Computed values

Rh2FeSb (space group I4/mmm, tetragonal)
functional: HSE06
computed bandgap: 0.00 eV